| formula | space group | system | functional | electron effective mass m* [m0] |
|---|---|---|---|---|
| GaAlCu2O4 | Imm2 | +0.5% (001) biaxial strain | r2SCAN meta-GGA | 0.56 |